{"formula": "In2YCsI5Br", "sg": "P1", "xc": "GGA-PBEsol", "remark": "doubtful", "electron band mass [mₑ]": 1.89}